Calculated properties

crystal	symmetry	case	method	remark	principal ¹⁷O hyperfine value (smallest in size) [MHz]	principal ¹⁷O hyperfine value (middle in size) [MHz]	principal ¹⁷O hyperfine value (largest in size) [MHz]	core-polarization part of the isotropic ¹⁷O hyperfine coupling [MHz]
theta-aluminum oxide	C2/m	H_{i}-V_{Al} associate, charge +1, spin 3/2, on the Al site with 4 O at a mean 1.77 Å, about Cs symmetry, nucleus: O with 3 Al at 1.80 to 1.94 Å, 4.76 Å from the atom with the most spin, mean of 2 alike	HSE	-	11.9	12.2	-65.4	21.9
monoclinic zirconium dioxide	-	Co_{Zr} center, charge +2, spin 5/2, about C1 symmetry, nucleus: O with 3 Zr at 2.15 to 2.23 Å, 2.93 Å from the atom with the most spin	HSE	a lower, rearranged state exists; the ground state is unsure	14.4	14.7	-58.9	20.8
α-quartz silicon dioxide	P3221	Os_{Si} center, charge +2, spin 1, about C2 symmetry, nucleus: O with 2 Si at 1.59 to 1.64 Å, 3.52 Å from the atom with the most spin, mean of 2 alike	HSE	the ground state is unsure	-0.16	-0.26	-1.61	0.24
cubic Y2O3	Ia-3	Al on Y's site next to N on O's site, charge +2, spin 1/2, on the Y site with 6 O at a mean 2.28 Å, about C1 symmetry, nucleus: O with 1 N at 1.39 Å and 3 Y at 2.27 to 2.54 Å, 1.39 Å from the atom with the most spin	HSE	-	12.4	16.1	-82.9	25.2
rutile SnO2	P42/mnm	Ga on Sn's site next to interstitial H, charge +1, spin 1/2, about C1 symmetry, nucleus: O with 2 Sn at 2.18 Å, 1 Ga at 2.25 Å and 1 H at 2.45 Å, with the most spin	HSE	-	80.8	81.6	-317	115
MgO	Fm-3m	N on O's site next to Ti on Mg's site, charge -1, spin 1, about C2 symmetry, nucleus: O with 6 Mg at 2.09 to 2.12 Å, 4.71 Å from the atom with the most spin, mean of 4 alike	HSE	-	-0.26	-0.28	-0.65	0.02
alpha-quartz germania	P3121	Si_{Ge}-F_{O} associate, charge 0, spin 1/2, about C1 symmetry, nucleus: O with 2 Ge at 1.74 to 1.77 Å, 1.77 Å from the atom with the most spin	HSE	this charge is never the stable one	-64.5	-65.3	-123	14.8
hexagonal lanthana	P-3m1	V_{O}-Zr_{La} associate, charge +2, spin 1/2, on the O site with 4 La at a mean 2.39 Å, about C3v symmetry, nucleus: O with 6 La at 2.59 to 2.82 Å, 2.59 Å from the atom with the most spin, mean of 3 alike	HSE	-	-5.28	-5.34	-7.80	0.51
bixbyite indium(III) oxide	Ia-3	Te_{O} center, charge +1, spin 1/2, about C1 symmetry, nucleus: O with 3 In at 2.18 to 2.22 Å and 1 Te at 2.25 Å, 2.25 Å from the atom with the most spin	HSE	this charge is never the stable one	-113	-114	-238	34.8
HfZrO4 (HZO)	Pc	La_{Zr}-F_{O} associate, polar orthorhombic phase, Hf and Zr in alternate (001) planes, charge +1, spin 1/2, on the O site with 2 Hf and 1 Zr at a mean 2.11 Å, about C1 symmetry, nucleus: O with 2 Zr at 2.03 to 2.18 Å and 1 Hf at 2.14 Å, 4.55 Å from the atom with the most spin	HSE	a lower, rearranged state exists	0.54	0.62	-8.33	2.40
monoclinic hafnia	P21/c	O_{i}-Nb_{Hf} associate, charge 0, spin 1/2, about C1 symmetry, nucleus: O with 3 Hf at 2.04 to 2.16 Å, 2.55 Å from the atom with the most spin	HSE	this charge is never the stable one	-2.09	-2.14	-18.1	4.21
rutile TiO2	P42/mnm	Ru on Ti's site, charge +3, spin 1/2, about Cs symmetry, nucleus: O with 3 Ti at 1.84 to 2.01 Å, 4.6 Å from the atom with the most spin, mean of 4 alike	HSE	-	-0.29	-0.35	-2.01	0.34